Calculated properties

PBE run on LiNbNiZn [F-43m] finished: magnetic moment = 0.00 μB per atom
r2SCAN run on half-Heusler MgCuBi [F-43m] finished: phonon-limited resistivity at 300 K along the best direction in r2SCAN = 17.68 μΩ cm, ratio of the highest to the lowest resistivity by direction in r2SCAN = 1, phonon-limited resistivity at 77 K by Ziman's formula in r2SCAN = 3.43 μΩ cm, rise of the phonon-limited resistivity with temperature at 300 K in r2SCAN = 0.35 % per K, Drude lifetime of the electrons at 300 K in r2SCAN = 25.5 fs, plasma energy in r2SCAN = 3.29 eV
r²SCAN+rVV10 run on monoclinic Na2Tl2SiSe4 [P21, #4] finished: formation energy = -0.82 eV per atom
r²SCAN, Reuss's bound at 300 K run on rhombohedral LaThP2 [R-3m, #166] finished: Reuss bulk modulus at 300 K by r2SCAN = 92.1 GPa